Q: What does DFT (r2SCAN) give for YScPdPt (space group Amm2, No. 38)?
A: The Y 4d PDOS per atom integrated over occupied states is 2.1, the occupied Y 4d band center relative to the Fermi level is -2.68 eV, the Sc 3d PDOS per atom integrated over occupied states is 1.6, the occupied Sc 3d band center relative to the Fermi level is -2.15 eV, the Pd 4d PDOS per atom integrated over occupied states is 9.3 and the occupied Pd 4d band center relative to the Fermi level is -3.46 eV.

Task: estimate the r2SCAN+U result for Ba2Cu3O4Cl2 (space group I4/mmm).
Answer: Ba 5p PDOS per atom integrated over occupied states 5.9, mean energy of the filled barium 5p states measured from the valence band edge -12.12 eV, Cu 3d PDOS per atom integrated over occupied states 9.2, mean energy of the filled copper 3d states measured from the valence band edge -4.29 eV, O 2p PDOS per atom integrated over occupied states 5.2 and mean energy of the filled oxygen 2p states measured from the valence band edge -3.29 eV